First-principles data

wurtzite gallium nitride, K_Ga, total magnetization (μB): 2 for q = 0, 1 for q = -1 by DD-r²SCAN + one-dimensional multiphonon theory with HSE06 coupling (remark: the spin is unsure; from an extrapolated curve; such values missed their lab check badly, and real capture can be far faster) -> direct MPE electron capture cross section at 300 K (initial charge 0) 3.2e-24 cm²
SiGe (space group F-43m) doped with 2.2×10²⁰ cm⁻³ Sb occupying 0.926% of the Ge sublattice, ordered alloy phase, neutral dopant superlattice, r2SCAN cell parameters of the undoped host, -43m symmetry at the dopant by r2SCAN (remark: not checked against measurements) -> average Sb nearest-neighbor distance 2.573 Å, Sb off-center displacement 0.00 Å, average distance from the original host atom to its nearest neighbors before substitution 2.402 Å
α-quartz silica in P3_221, N_O, total magnetization (μB): 2 for q = +1, 1 for q = 0 by DD-r²SCAN + one-dimensional multiphonon theory with HSE06 coupling (remark: such values missed their lab check badly, and real capture can be far faster) -> direct non-radiative multiphonon capture cross-section for holes at 300 K, defect initially in charge state 0 1.9e-18 cm²
SiI2(ads) → SiI(ads) + I(ads) on TiSi(210) (Si termination, b < c < a setting) by harmonic transition-state theory on RPBE//rev-vdW-DF2 -> lg(k_rev/s⁻¹) at 300 °C, site-normalised, unit coverages 12.8, log10 γ at 300 °C, γ = reaction probability per gas-surface collision 0.0